DFT results

harmonic transition-state theory on RPBE//rev-vdW-DF2 gives *MoOCl4 → *MoCl4 + *O on Mo(110) predosed with boron to 23.2 atoms nm⁻² (1.12 nm² surface supercell) (remark: an adsorbed state may be short-lived; an earlier saddle may be higher; may be too fast, as any rise to the separated fragments isn't counted) a log10 of the forward rate coefficient in s⁻¹ at 200 °C of 6.2, a log10 of the forward rate coefficient in s⁻¹ at 300 °C of 7.4 and a log10 of the forward rate coefficient in s⁻¹ at 400 °C of 8.3.

harmonic transition-state theory on r2SCAN+rVV10//rev-vdW-DF2 predicts that the reaction Ru(tmm)(CO)3* + O* → Ru(tmm)(CO)2* + CO2* on Ru(0001) precovered with 5.0 O per nm² (1.59 nm² cell, tmm: trimethylenemethane) (remark: the same calculation in rev-vdW-DF2 missed its lab check on clean surfaces' barriers; may be too fast, as any rise to the separated fragments isn't counted) has a 200 °C forward rate constant per site at unit coverages, log10(k/s⁻¹) of -3.5, a 300 °C forward rate constant per site at unit coverages, log10(k/s⁻¹) of -0.7 and a 400 °C forward rate constant per site at unit coverages, log10(k/s⁻¹) of 1.3.

harmonic transition-state theory on r2SCAN+rVV10//rev-vdW-DF2 gives CHCCHCCH(ads) → CHCCHCC(ads) + H(ads) on IrAl(110) with mixed Al/Ir termination (remark: the same calculation in rev-vdW-DF2 missed its lab check on barriers; a much lower path may exist) a log10 of the forward rate coefficient in s⁻¹ at 200 °C of 0.9, a log10 of the forward rate coefficient in s⁻¹ at 300 °C of 3.2, a log10 of the forward rate coefficient in s⁻¹ at 400 °C of 4.8 and a log10(k_rev/s⁻¹) at 300 °C, per site at unit coverages of 1.3.

harmonic transition-state theory on r2SCAN+rVV10//rev-vdW-DF2 predicts that the reaction SiH3OCH(CH2N(CH3)2)(CH3)* → dmap* + SiH3* on Ni-terminated δ-Ni2Si(100) (axes b < a < c) (dmap: 1-dimethylamino-2-propoxide) (remark: the same calculation in rev-vdW-DF2 missed its lab check on barriers; it probably has a faster way to split) has a log10 of the forward rate coefficient in s⁻¹ at 200 °C of -3.2, a log10 of the forward rate coefficient in s⁻¹ at 300 °C of -0.5, a log10 of the forward rate coefficient in s⁻¹ at 400 °C of 1.5, a log10(k_rev/s⁻¹) at 300 °C, per site at unit coverages of -1.4 and a log₁₀ of the surface reaction probability per collision from the gas phase at 300 °C of 0.0.